| Formula | Space group | Method | Atomic volume [Å3/atom] |
|---|---|---|---|
| LiMn₄CrO₈ | Cm, #8 | r²SCAN+U | 10.6 |
| Sr₃Mo₂O₅I₂ | I4/mmm, #139 | r²SCAN | 19.8 |
| FeF4 | Im-3 | PBE | 16.1 |
| Gd₂Mn₇Bi₉ | P3̄m1, #164 | r²SCAN+rVV10 | 25.6 |
| ZnBe₂N₂ | P4̄m2, #115 | r²SCAN | 8.4 |
| NaCoS2 | Fd-3m | r²SCAN | 15.6 |
| La2Cu3Si | P6/mmm | r²SCAN | 21.2 |
| Ca2ScFe2Si3 | Cmcm | r²SCAN | 18.9 |
| K2Mn2TeO6 | C2/m | r²SCAN+U | 14.8 |
| Gd₃AgGa₅ | R32, #155 | r²SCAN | 21.2 |
| BaSr(BH₄)₃Cl | Cmcm, #63 | r²SCAN | 13.0 |
| RbHgCl₃ | C2/m, #12 | r²SCAN+rVV10 | 29.2 |